Simulation summary

α-Ga2O3 (R-3c) with Ti on 3.12% of the Ga sites (1.3×10²¹ cm⁻³), periodic array of neutral dopants, at the undoped r2SCAN lattice, site symmetry 1, no spin-orbit coupling by TASK on r2SCAN geometries (remark: not checked against measurements; another form is close in energy, and other methods may prefer it) -> theoretical mean in-gap impurity-band position ⟨E$_{IB}$⟩ − E$_{VBM}$ (majority spin) 4.34 eV, theoretical lower edge of the spin-up (majority) impurity band in the bandgap relative to E$_{V}$ 4.33 eV, theoretical top of the majority-spin in-gap impurity band relative to the VBM 4.34 eV, proportion of majority-spin in-gap impurity band states occupied by electrons 100 %, degree of localisation on Ti of the majority-spin impurity band in the gap 88 %, projection of the spin-up (majority) in-gap impurity band onto the atoms adjacent to Ti 6 %
the second intermediate in the aqueous oxidation of the Si-Sn bond of SiF3-SnH3 (a cluster model of SiGeSn) by H2O2, 3 further explicit waters, etchant at 1 mol/L, multistep oxidation; at this point: adduct by B3LYP-D4/C-PCM -> Si–Sn distance to the leaving group 2.637 Å
monoclinic HfO$_{2}$(001) film with Ti$_{3}$AlC(001) top and bottom electrodes, Y on Hf's site (2.9 Å into the monoclinic HfO2(001) from the electrode's outer plane; nearest its centre are Y at 0.0 Å, O at 2.2 Å and O at 2.2 Å) in a stack by PBEsol on r2SCAN geometries (remark: atoms' shifts narrowly missed their lab check; one small model of the interface; the stack's own moments are left out) -> defect-induced ΔE$_{B}$(O 1s) (initial state, averaged over 2 atoms 2.2 Å from the defect center) -0.25 eV, defect-induced ΔE$_{B}$(O 1s) (initial state, averaged over 2 atoms 2.3 Å from the defect center) -0.31 eV, defect-induced O 1s BE shift in the initial-state approximation (one atom, 2.4 Å from the defect center) -0.25 eV, defect-induced O 1s BE shift in the initial-state approximation (one atom, 2.5 Å from the defect center) -0.18 eV, defect-induced Ti 2p BE shift in the initial-state approximation (one atom, 3.4 Å from the defect center) -0.04 eV, initial-state Hf 4f core-level shift (CLS) in binding energy due to the defect for a single atom at 3.4 Å from its centre (lower in value of 2 inequivalent sites there) -0.16 eV
ordered Hf$_{0.5}$Zr$_{0.5}$O$_{2}$ (Cmmm), silver atom occupying a hafnium lattice site (AgHf) by DD-RSH-CAM -> shortest Ag–O separation, defect charge -3 2.27 Å, Ag displacement from the ideal lattice site, charge state -3 0.02 Å
amorphous InZnO_x (In/Zn = 1/3), O atom (neighbours Zn at 1.92 Å (which has 4 O), Zn at 1.93 Å (4 O), Zn at 1.96 Å (3 O), Zn at 1.97 Å (4 O); 2.51 Å from the defect) at an O vacancy holding two H (charge 0; as two H on metals; the missing O was bonded to 1 In and 3 Zn; nearest metals In at 2.0 Å, Zn at 2.1 Å, Zn at 2.1 Å, Zn at 2.3 Å and In at 3.3 Å) by LAK ΔSCF on r2SCAN geometries (remark: not checked against measurements; a learned potential made the glass) -> O 1s BE shift vs. mean O BE of the defect-free film -0.44 eV
α-cristobalite SiO$_{2}$(101) surface with 4.9 single silanol groups per nm², band of the bend of OH bonded to Si (mixed with the Si-O stretch of OH bonded to Si; motion of the slab's own bonds; one mode per cell) at the reacting site after the step O-HfCl3* + H → O-HfCl2* + HCl (earlier: HfCl4 binds at O-H and loses Cl as HCl), 1.6 nm² cell by rev-vdW-DF2 (remark: such values missed their lab check in r2SCAN+rVV10; the product may have lower forms) -> vibrational frequency in the harmonic approximation 903 1/cm
elementary step RuCl2(CO)3* → RuCl(CO)3* + Cl* on CO-covered Ru(0001) with 7.9 preadsorbed CO per nm², 1.02 nm² surface supercell by rev-vdW-DF2 -> transition-state Ru–Cl bond length for the bond being broken 3.24 Å, ν$_{imag}$ of the transition state (magnitude, slab frozen) 5 1/cm, q$_{ads}$(TS), net Bader charge -0.84 e, zero-point energy correction to the forward activation energy -0.01 eV
O interstitial near the amorphous Al$_{2}$O$_{3}$/amorphous In$_{3}$GaZn$_{2}$O$_{8}$ interface, 6.2 Å into the amorphous In3GaZn2O8 from interface 2, bonded to 1 In + 2 O at charge +2, bonded to 2 In + 1 Zn at charge -2 by TASK (remark: one site in one model; the glass itself may hold the carrier; the defect moves or rebonds away from this site; not converged with the cell's size; its depth differs with its charge; the same calculation in HSE06 missed its lab check) -> trap energy E$_{T}$ − E$_{V}$ for the 0/-2 transition, with respect to the a-In$_{3}$GaZn$_{2}$O$_{8}$ valence band 0.61 eV
HBr-dosed m-WO$_{3}$(001), initially clean, at an uptake of 1.8 HBr nm⁻², 1.08 nm² cell by HSE06//r2SCAN+rVV10 -> highest occupied energy level in the top half of the slab with respect to vacuum -7.66 eV, E$_{LUMO}$ − E$_{vac}$ for the upper half of the slab -6.19 eV
a Ge dangling bond (backed by three Ge) with P in place of the Ge near the interface of GeO2 on Ge(001), 1.4 Å into the Ge from interface 2 by HSE06 hybrid DFT (remark: one site in one model; shallow levels aren't counted) -> thermodynamically stable charge state across the entire band gap of Ge 0.00 e
an extra Sb atom in phosphosilicate glass with one P to eight Si, charge 0, mean over cells by HSE06 on r2SCAN geometries (remark: not checked against measurements; the glass is a bond-switching model; a lower path may be missing) -> migration barrier over 10 Å from the lowest-energy site 2.04 eV
amorphous In-Ga oxide (In:Ga = 1:1), O atom (bonded to 2 In and 1 Ga; 2.71 Å from the defect) at an O vacancy (charge +2; the missing O was bonded to 3 In and 1 Ga; nearest metals In at 2.4 Å, In at 2.5 Å, Ga at 2.7 Å, In at 2.7 Å and Ga at 3.2 Å) by HSE06 on r2SCAN geometries (remark: such values missed their lab check; a learned potential made the glass; the structure isn't a minimum in HSE06) -> electric quadrupole coupling constant C_Q of the O-17 nucleus 4.27 MHz
second intermediate of Si-N bond cleavage by F⁻ in water, computed on the SiF$_{3}$-NHCH$_{3}$ cluster model of SiCN, 3 further explicit waters, etchant at 1 mol/L, associative path; at this point: adduct by ωB97M-V/SMD//B3LYP-D4 -> WBI of the Si–N bond to the leaving group 0.60, net atomic charge of the silicon centre from intrinsic atomic orbitals 1.94 e, leaving N atom charge (IAO) -0.82 e, Si-O WBO (newly formed bond) 0.35
amorphous indium gallium zinc oxide with an atomic ratio of In:Ga:Zn = 3:1:1, O atom (neighbours Ga at 1.84 Å (which has 4 O), Ga at 1.85 Å (3 O), Zn at 1.94 Å (4 O); 5.02 Å from the defect) at an O vacancy holding one H (charge 0; as H on metal; the missing O was bonded to 2 In and 2 Zn; nearest metals Zn at 1.8 Å, In at 2.1 Å, Zn at 2.5 Å, In at 2.5 Å and Zn at 3.7 Å) by HSE06 on r2SCAN geometries (remark: not checked against measurements; a learned potential made the glass; it may ionize in a larger cell; this form is never the stable one in HSE06) -> one-third of the trace of the ¹⁷O hyperfine tensor -97.0 MHz, ¹⁷O hyperfine coupling A$_{xx}$ (smallest-magnitude principal value) -88.0 MHz, principal value of A(¹⁷O) with the second-largest magnitude -88.0 MHz, ¹⁷O HFC tensor principal value of greatest magnitude -114 MHz
an O vacancy near the interface of orthorhombic HfO2(100) on amorphous SiO2, 5.0 Å into the amorphous SiO2 from interface 1, total charge 0, reaction: Si-Si + H2O → Si-OH + H-Si by RPBE (remark: one path at one site in one model; may include a change elsewhere in the stack; the products have a lower arrangement; not checked against measurements) -> E$_{FS}$ relative to neutral site + H$_{2}$O(g) -0.92 eV
S_C near the interface of SiO$_{2}$ with the polar (0001) and (000-1) faces of 4H-SiC, 1.2 Å into the 4H-SiC from interface 1, the Si face, (0001), of 4H-SiC against SiO2, at a site bonded to 4 Si by TASK (remark: one site in one model; the same calculation in HSE06 missed its lab check) -> thermodynamic transition level ε(+2/0) relative to the 4H-SiC valence band maximum 2.33 eV
a regular Si-Si bond with added 2 H near the interface of SiO2 on relaxed Si0.25Ge0.75(001), 0.7 Å into the Si0.25Ge0.75 from interface 2 by HSE06 hybrid DFT (remark: one site in one model; one charge is only metastable; the passivant doesn't stay bonded at the defect; this method missed its lab check) -> thermodynamic charge transition level ε(+2/0) referenced to the Si$_{0.25}$Ge$_{0.75}$ valence band maximum -1.34 eV
amorphous indium gallium zinc oxide with an atomic ratio of In:Ga:Zn = 1:4:1, Ga atom (bonded to 4 O at 1.83 to 1.87 Å) (the higher in coupling of 2 such), defect-free, quenched sample 8 by r2SCAN meta-GGA (remark: such values missed their lab check; a learned potential made the glass) -> ⁷¹Ga quadrupolar coupling constant C_Q 16.6 MHz, electric field gradient asymmetry parameter 0.68
Cd-doped wurtzite ZnO with Cd on 8.33% of cation sites, (0001) film at 0% biaxial strain, one quasi-random Zn44Cd4O48 cell, single domain by r2SCAN+rVV10 (remark: not checked against measurements) -> C11 202 GPa, C12 131 GPa, C13 117 GPa, C33 209 GPa, C44 34 GPa
wurtzite-type ZnO containing Y at 4.17% of cation sites and charge-balancing cation vacancies at 2.08% of cation sites, stress-free, one quasi-random Zn45Y2O48 cell by r2SCAN meta-GGA (remark: the same calculation in r2SCAN+rVV10 missed its lab check) -> ε∞ (E ⊥ c) 4.24, high-frequency dielectric constant parallel to the c axis 4.30
gas-phase dissociative ionization e⁻ + Pd(OH)(Me-amd) → Pd(Me-amd) + OH⁺ + 2 e⁻, Me-amd: N,N'-dimethylacetamidinato by B2GP-PLYP-D3(BJ)//ωB97X-D3(BJ) (remark: not checked against measurements) -> reaction threshold energy from thermochemistry at 0 K 15.98 eV
monoclinic hafnium oxide (P2$_{1}$/c), fluorine atom occupying an oxygen lattice site paired with a niobium atom occupying a hafnium lattice site (FO–NbHf), charge -1, spin 1/2, on the O site with 3 Hf at a mean 2.08 Å, about C1 symmetry, nucleus: Nb with 6 O at 2.10 to 2.28 Å and 1 F at 2.24 Å, part of the defect and with the most spin by HSE06 hybrid DFT (remark: not checked against measurements; this charge is never the stable one; the sign means little, as η is near 1) -> ⁹³Nb quadrupolar coupling constant (C$_{Q}$) 32.2 MHz, asymmetry parameter η 1
inward diffusion of F at the Co/Si-terminated CoSi2(110) surface, 1.2 F atoms/nm², from its most stable site up to 2.15 Å deep to that 2.15 to 4.3 Å deep by RPBE on rescaled rev-vdW-DF2 geometries (remark: not checked against measurements; not the effective barrier, as the route passes a lower minimum that would trap the atom) -> transition-state energy relative to the initial state, excluding zero-point energy 0.22 eV
amorphous In-Ga-Zn oxide (In:Ga:Zn = 2:3:1), O atom (bonded to 1 In and 3 Ga at 1.90 to 2.56 Å), defect-free, quenched sample 5 by r2SCAN meta-GGA (remark: such values missed their lab check; a learned potential made the glass; the sign means little, as η is near 1) -> electric quadrupole coupling constant C_Q of the O-17 nucleus 1.99 MHz, electric field gradient asymmetry parameter 0.90
clean (0001) surface of β-Si$_{3}$N$_{4}$, F atom (in C2F3; bonded to C; F-C 1.37 Å; one of 2 alike) of reacted hexafluorobutadiene (split into C2F3 (on N and Si), C2F2 (on N and Si) and F (on Si)), coverage 0.67 per nm² by r2SCAN ΔSCF on r2SCAN+rVV10 geometries (remark: not checked against measurements; the surface is metastable, as it has a lower form; other products may be lower) -> initial-state part of the F 1s shift (relative to F bonded to C in gaseous C4F6, F-C 1.31 Å) -1.07 eV
amorphous indium gallium zinc oxide with an atomic ratio of In:Ga:Zn = 2:1:2, metal atom (of those within 4 Å) whose 1s level changes most at an O vacancy (charge +2) by LAK ΔSCF on r2SCAN geometries (remark: not checked against measurements; a learned potential made the glass; without the cell's charged background, about 0.2 eV higher per unit of positive charge; some sites include a lasting rearrangement of the glass) -> average In 3d binding energy shift of the 6 In atoms coordinated by 4 O, with respect to the In average in the defect-free film 0.68 eV, average In 3d binding energy shift of the 6 In atoms coordinated by 5 O, with respect to the In average in the defect-free film 0.44 eV, average In 3d binding energy shift of the 3 In atoms coordinated by 6 O, with respect to the In average in the defect-free film 0.54 eV, average Zn 2p binding energy shift for 12 sites occupied by Zn, with respect to the Zn average in the defect-free film 0.29 eV, lowest Zn 2p binding energy shift among 12 Zn sites with respect to the Zn average in the defect-free film -1.02 eV, Zn 2p chemical shift with respect to the average Zn 2p binding energy in the defect-free film, highest of 12 sites where that atom is zinc 1.19 eV
diamond cubic silicon, interstitial copper ($\mathrm{Cu_{i}}$), charge 0, spin 1/2, about Td symmetry, nucleus: Cu with 10 Si at 2.42 to 2.76 Å, part of the defect and with the most spin by PBEsol on HSE06 geometries (remark: not checked against measurements; probably depends on the cell's size) -> ⁶³Cu quadrupole coupling constant C$_{Q}$ 0.00 MHz
bixbyite indium oxide (Ia$\bar{3}$), sodium atom occupying an indium lattice site (NaIn), charge 0, C2 symmetry by HSE06 at r2SCAN's lattice -> mean separation of the defect's sodium atom from 6 neighbouring oxygen atoms 2.261 Å, O–O bond length at the defect 1.472 Å
gaseous W(C2Me2)(CO)5, name: (2-butyne)pentacarbonyltungsten by G0W0@ωB97X-D3(BJ)//ωB97X-D3(BJ) (remark: not checked against measurements) -> BE of occupied level 1 (levels counted from the highest, degeneracies grouped) 7.1 eV, BE of occupied level 2 (levels counted from the highest, degeneracies grouped) 8.0 eV, BE of occupied level 3 (levels counted from the highest, degeneracies grouped) 10.4 eV, BE of occupied level 4 (levels counted from the highest, degeneracies grouped) 10.6 eV, BE of occupied level 5 (levels counted from the highest, degeneracies grouped) 13.8 eV, BE of occupied level 6 (levels counted from the highest, degeneracies grouped) 14.3 eV
Zr-O bond cleavage in Zr(OH)$_{3}$-OZr(OH)$_{3}$ by (COOH)2(aq), with Zr(OH)$_{3}$-OZr(OH)$_{3}$ as a model cluster for ZrO$_{2}$, 3 further explicit waters, etchant at 1 mol/L, a path on which the metal first binds the new group by LC-ωPBE-D3(BJ)/SMD//B3LYP-D4 (remark: this method missed its lab check; the change with temperature is unreliable; the metal has fewer neighbors than in many solids, so may react far more easily than its film; the metal may hold too few waters; ωB97M-V's barriers on metals are below measured ones; forms with a further bridge, which can be much lower, were left out) -> decadic logarithm of the Eyring–Polanyi rate per bond in s⁻¹ at 80 °C with etchant at 1 mol dm⁻³ 5.2
4H-silicon carbide, aluminum atom occupying a silicon lattice site paired with antisite carbon on the silicon sublattice (AlSi–CSi), 4H polytype, charge -1, on the Si site with 4 C at 1.88 to 1.89 Å, atom: Al with 4 C at 1.97 to 2.01 Å, part of the defect by r2SCAN meta-GGA -> ground-state partial charge on aluminum from Bader analysis 2.29 e
clean Pt(111), etch step XeF2(g) → F (on 1 Pt) + XeF (on 1 Pt) (XeF2 breaking its Xe-F bond), 1.07 nm² cell by RPBE//r2SCAN+rVV10 (remark: not checked against measurements; its electronic state is in doubt) -> initial-state adsorption energy E$_{ads}$ (negative values indicate binding) 0.24 eV, ΔE from the separated reactants to the product -0.44 eV